[HSE12] Ba5In (space group P4/mmm), -2.4% biaxial strain in the (100) plane: average volume per atom = 56.6 Å³ per atom
[r²SCAN] lithium hexafluorotitanate (space group P-31m, #162): lowest zone-centre optic mode frequency (negative when imaginary) = 182.0 cm-1
[GGA-PBEsol] IrGa₂ (space group Fm-3m, #225): incompressibility = 152 GPa
[MS2] InTaSe4 (space group P2/c): calculated band gap = 0.00 eV